Calculated properties

crystal & space group & case & method & result \\
\hline
AsGe3La8Te4 & R-3m & - & SOGGA & electronic DOS in a window of about ±0.4 eV centered on the Fermi energy 0.289 states/eV per atom \\
MgYNi2Si2 & P-3m1 & (10-10) surface, 17.4 Å film & r2SCAN & average nearest-neighbor distance 2.461 Å; film thickness (nucleus to nucleus) 16.23 Å; minimum atomic pair distance r_min 2.193 Å \\
titanium tantalum nitride Ti4TaN4 & I4/m & - & HSE06 & electronic DOS in a window of about ±0.2 eV centered on the Fermi energy 0.293 states/eV per atom \\
Sc-Ni-Ga-Al compound Sc3NiGa2Al3 & P31m & copper dopant on a gallium site, 1 out of 6 & PBEsol & substitution energy E_sub 0.78 eV \\
BaPd2InAl & Cmme & - & r2SCAN & electronic DOS in a window of about ±0.4 eV centered on the Fermi energy 0.506 states/eV per atom \\
rubidium nickel oxide Rb3NiO2 & P4_2/mnm & - & HSE06 & a-axis length 6.300 Å; lattice parameter c 7.392 Å \\
AsSTh & P4/nmm & - & PBEsol & volume per atom 21.7 Å³ per atom \\
PtCuAl3 & P3m1 & (11-20) surface, 4.2 Å film & AM05 & electronic DOS in a window of about ±0.2 eV centered on the Fermi energy 0.387 states/eV per atom \\